DFT results

Q: What does PBEsol, with HSE06's band energies give for rhombohedral ordered In1.5Ga0.5O3 [R-3]?
A: The n-type weighted mobility μ_n(m_d*/m_0)^(3/2) is 52 cm²/(V s) and the electron mobility along the c axis of a tetragonal, trigonal or hexagonal crystal is 440 cm²/(V s).

Task: estimate the r²SCAN result for L10-ordered MnGa.
Answer: ΔH_f -0.24 eV atom⁻¹

Q: What does r²SCAN give for tetragonal Mg3MoN4 [I-42m] (temperature: 300)?
A: The κ_ph ∥ c (300 K, BTE, r2SCAN) is 40.93 W/(m·K) and the relative increase in r²SCAN κ_lat at T = 300 K on removing phonon-isotope scattering is 9.2 %.

Task: estimate the HSE result for monoclinic Cs3Na2TlV2O8 [Pm].
Answer: calculated lowest direct bandgap 5.36 eV and calculated band-gap energy (incl. SOC) 4.98 eV

Q: What does r²SCAN+rVV10 give for orthorhombic La3YSb4Te4 [Pmm2]?
A: The ΔH_f is -1.44 eV atom⁻¹.

Q: What does r²SCAN+rVV10 give for monoclinic ordered Sn0.5Ge0.5S [P21/m]?
A: The r2SCAN Boltzmann-transport lattice thermal conductivity κ_l along the best-conducting direction at 300 K is 4.64 W/(m·K).

Q: What does G0W0 with spin-orbit coupling give for rhombohedral Zn4InPTe4 [R3m]?
A: The calculated band gap is 1.43 eV.

Q: What does r²SCAN give for monoclinic SmAcBe2O5 [Cc] (remark: without LO-TO splitting)?
A: The highest Γ-point phonon frequency is 878 cm-1.

Q: What does r²SCAN+rVV10 give for a trigonal SnSeS(0001) slab [P-3m1]?
A: The surface energy γ is 0.14 J m⁻².

Task: estimate the linear response in r²SCAN result for Ti4BN2 [Cmcm].
Answer: electron-phonon coupling parameter λ_el-ph 0.31

Q: What does r²SCAN give for monoclinic CdSn2TeO8 [C2/m]?
A: The ΔH_f is -1.50 eV atom⁻¹.

Task: estimate the r²SCAN+rVV10 result for InGa2N3 [Cmc21].
Answer: r2SCAN Boltzmann-transport lattice thermal conductivity κ_l along the best-conducting direction at 300 K 70.80 W/(m·K)

Q: What does r²SCAN give for orthorhombic NbRe2B [Cmcm]?
A: The atomic volume is 13.1 A^3/atom.

Task: estimate the vdW-DF3-opt2 result for rhombohedral ordered Cs2I0.5Cl0.5 [R-3m].
Answer: mass density 2.89 g/cm^3, E_compound − E_competing phases 75 meV atom⁻¹ and total DOS at the Fermi energy 0.44 per eV per atom

Q: What does r²SCAN give for orthorhombic ScAsS3 [Cmc21]?
A: The electronic contribution to the dielectric constant from r2SCAN is 9.00.

Task: estimate the rev-vdW-DF2 result for tetragonal ZrAgBi [P4/nmm].
Answer: mass density 9.64 g/cm^3 and total DOS at the Fermi energy 0.629 per eV per atom

Task: estimate the r²SCAN result for β-sulfur(VI) oxide (element: S, hole: whole).
Answer: E(first peak) − E(first inflection) 0.6 eV

Q: What does r²SCAN give for orthorhombic Pd5Cu2In2 [Cmmm]?
A: The E_compound − E_competing phases is 27 meV atom⁻¹ and the total DOS at the Fermi energy is 0.26 per eV per atom.

Q: What does r²SCAN give for hexagonal Ti3BeB5 [P-62m]?
A: The ΔH_f is -0.96 eV atom⁻¹.

Q: What does r²SCAN+DMFT at 600 K give for rhombohedral WBO3 [R-3c] (double counting: following, kelvin: 600)?
A: The DMFT magnetic-ion character of the band-edge states (lesser of the two edge values, 0 if there is no gap or a broad band defines it) is 87 %.

Task: estimate the r²SCAN's bands fitted to HSE06's (with spin-orbit coupling) result for cubic Si7C [P-43m].
Answer: bandgap of the input band structure (HSE06 with spin-orbit coupling, negative if the bands overlap) 0.21 eV

Q: What does the Boltzmann equation for a metal (r²SCAN, scaled by Ziman's formula, with PBEsol's spin-orbit correction) give for hexagonal CsHf3Bi4Te [P6/mmm] (spin-orbit: if heavy)?
A: The electrical resistivity due to phonon scattering at 77 K in the Ziman approximation, using r2SCAN with any correction for spin-orbit interaction is 16.81 μΩ-cm.

Q: What does r²SCAN give for Ca3HfAs2F4 [P-3m1]?
A: The mass density is 5.05 g/cm^3, the E_compound − E_competing phases is 27 meV atom⁻¹ and the cohesive energy is 5.25 eV atom⁻¹.

Task: estimate the r²SCAN result for trigonal LuMg2S3 [P-3m1].
Answer: bulk modulus 87 GPa

Task: estimate the r²SCAN result for Mg3MoO6 [R-3].
Answer: bulk modulus 146 GPa

Task: estimate the Boltzmann equation in r²SCAN result for CuGaTeS [Cc] (temperature: 300).
Answer: average κ_L at 300 K (BTE, r2SCAN) 8.19 W/(m·K), κ_lat along the lowest-conductivity axis (T = 300 K, BTE, r²SCAN) 7.14 W/(m·K), max/min LTC anisotropy at 300 K (DFT-r2SCAN + BTE) 1.28, average frequency-normalised phonon linewidth at 300 K (Boltzmann transport, r2SCAN) 1.90 % and fraction of the phonon thermal conductivity carried by interband tunneling at 300 K (r2SCAN BTE) 0.95 %

Q: What does r²SCAN+rVV10 give for Mg2SeS [P-4m2]?
A: The atomic volume is 24.2 A^3/atom.

Q: What does r²SCAN+rVV10 give for Li2Sr5Ca10Si4S18 [P3m1]?
A: The modulus of rigidity is 39 GPa and the Young's modulus E is 97 GPa.

Task: estimate the Boltzmann equation in PET-MAD, on a structure that the potential relaxed and DFT didn't result for monoclinic RuSbTe [P21/c] (temperature: 300).
Answer: ratio of coherences' conductivity κ_C to total lattice thermal conductivity at 300 K (Boltzmann equation, machine-learned force field) 0.49 %, relative weight of the four-phonon channel in the scattering of phonons that carry heat, from MLIP-based Boltzmann transport at 300 K 3.2 %, phonon mean-free-path at a normalised accumulated thermal conductivity of 0.5 at 300 K (Peierls–Boltzmann equation, ML interatomic potential) 100.6 nm, lattice contribution to the a-axis thermal conductivity at 300 K (MLFF + BTE) 18.61 W/(m·K), MLIP-BTE κ_l ∥ b at 300 K 18.73 W/(m·K) and c-axis phonon thermal conductivity κ_ph at T = 300 K (Boltzmann transport equation, MLFF) 18.63 W/(m·K)

Q: What does HSE give for KCuTe4 [P212121]?
A: The calculated lowest direct bandgap is 1.10 eV and the calculated band-gap energy (incl. SOC) is 1.04 eV.

Q: What does full matrix elements in PBEsol, on HSE06's bands give for tetragonal Hg2GeSe4 [I-4] (carriers: holes)?
A: The mobility of holes computed using the full matrix elements is 65 cm²/(V s).

Q: What does r²SCAN give for calcite-type titanium(III) borate [R-3c]?
A: The ΔH_f is -2.86 eV atom⁻¹.